Calculated properties

Task: estimate the rVV10 result for AgInP2Se5S (P1).
Answer: theoretical electronic band gap 0.36 eV